First-principles data

With r²SCAN+rVV10, we obtain for polar o-Hf₀.₅Zr₀.₅O₂ with 6.25% of the cations replaced by Ba and 3.12% of the O sites left vacant as compensation ((001) layer strained biaxially by 0%, random alloy modelled by a single Hf₁₅Zr₁₅Ba₂O₆₂ SQS, no domain walls, long axis as 1 and polarization direction as 3, fluorite taken as the nonpolar reference) (remark: not checked against measurements) a second-order elastic constant C11 of 352 GPa, a second-order elastic constant C22 of 325 GPa, a second-order elastic constant C33 of 337 GPa, a second-order elastic constant C23 of 106 GPa, a second-order elastic constant C13 of 103 GPa and a second-order elastic constant C12 of 128 GPa.
Calculations on the reactant complex of the gas-phase ligand exchange Mo((CH3)3CN)2(N(CH3)2)2 + Al(CH3)3 → Mo((CH3)3CN)2(N(CH3)2)(CH3) + Al(N(CH3)2)(CH3)2 (in the singlet electronic state) with ωB97X-D3(BJ) yield a Mo-N internuclear distance for the bond broken in going from reactants to products of 2.08 Å, a MBO(Mo–N) for the bond broken during the reaction of 0.64, an Al-C internuclear distance for the bond broken in going from reactants to products of 1.99 Å, a MBO(Al–C) for the bond broken during the reaction of 1.04, a Mo–C distance (bond formed in the reaction) of 3.63 Å and a Mayer bond order (MBO) of the Mo–C bond created during the reaction of 0.04.